First-principles data

With HSE06 hybrid DFT, we obtain for an O vacancy (charge +1; the missing O was bonded to 1 In, 1 Ga and 1 Zn; nearest metals Ga at 1.7 Å, In at 2.0 Å, Zn at 2.5 Å, Ga at 3.2 Å and Ga at 3.5 Å) in amorphous In-Ga-Zn-O (In:Ga:Zn = 1:4:1) (remark: not checked against measurements; a learned potential made the glass) an E_q − ½(E_(q−1) + E_(q+1)) (> 0: charge state q never stable) of 0.80 eV.

Calculations on an O vacancy holding one H (charge 0; as H on metal; the missing O was bonded to 2 Ga and 1 Zn; nearest metals In at 1.9 Å, Zn at 2.2 Å, Ga at 2.7 Å, In at 3.0 Å and Ga at 3.1 Å) in amorphous In-Ga-Zn-O (In:Ga:Zn = 1:1:2) with HSE06 hybrid DFT (remark: not checked against measurements; a learned potential made the glass; it may ionize in a larger cell) yield an E_q − ½(E_(q−1) + E_(q+1)) (> 0: charge state q never stable) of 0.40 eV.

Calculations on an O vacancy (charge +1; the missing O was bonded to 2 In and 1 Zn; nearest metals In at 1.6 Å, Zn at 2.1 Å, In at 2.5 Å, In at 2.6 Å and Zn at 2.7 Å) in a-InZnO (In:Zn = 5:1) with HSE06 hybrid DFT (remark: not checked against measurements; a learned potential made the glass; it may ionize in a larger cell) yield an E_q − ½(E_(q−1) + E_(q+1)) (> 0: charge state q never stable) of 2.44 eV.

Calculations on an O vacancy holding one H (charge 0; as H on metal; the missing O was bonded to 1 In, 1 Ga and 1 Zn; nearest metals Zn at 1.7 Å, Ga at 1.9 Å, In at 2.8 Å, Ga at 3.2 Å and Zn at 3.7 Å) in a-InGaZnO4 at a low density of 4.75 g/cm³ with HSE06 hybrid DFT (remark: not checked against measurements; a learned potential made the glass; it may ionize in a larger cell) yield an E_q − ½(E_(q−1) + E_(q+1)) (> 0: charge state q never stable) of 0.23 eV.

Calculations on an O vacancy holding one H (charge 0; as H on metal; the missing O was bonded to 2 Ga and 1 Zn; nearest metals Ga at 1.7 Å, Zn at 1.9 Å, Ga at 1.9 Å, Ga at 2.9 Å and Zn at 3.5 Å) in amorphous In-Ga-Zn-O (In:Ga:Zn = 1:3:2) with HSE06 hybrid DFT (remark: not checked against measurements; a learned potential made the glass) yield an E_q − ½(E_(q−1) + E_(q+1)) (> 0: charge state q never stable) of 0.34 eV.